Simulation summary

| Compound | System | Method | Remark | ΔE_diss(0 K) [eV] |
|---|---|---|---|---|
| gas-phase LaF homolysis to La and F | - | r2SCAN-D4//ωB97X-D3(BJ) | not checked against measurements; includes a large, rough spin-orbit shift; an atom's spin-orbit lowering may be too small | 6.61 |
| gas-phase PbBr homolysis to Pb and Br | - | CCSD(T)//ωB97X-D3(BJ) | not checked against measurements; an atom's spin-orbit lowering may be too small | 2.76 |
| gas-phase dissociation tBuCOOH → (CH3)3CCO + OH | parent molecule: pivalic acid | CCSD(T)//ωB97X-D3(BJ) | not checked against measurements | 4.59 |
| splitting of a free CF3CO molecule into neutral CF2CO and F fragments | parent molecule: trifluoroacetyl radical | r2SCAN-D4//ωB97X-D3(BJ) | not checked against measurements | 3.93 |